First-principles data

DFT (LDA) predicts that RbKNa₄H₆ (space group C2/m) has a volume of 16.5 Å³/atom.